DFT results

Within PBEsol, ZrCo2P2 (space group I4/mmm) is found to have an enthalpy of formation of -1.06 eV atom⁻¹.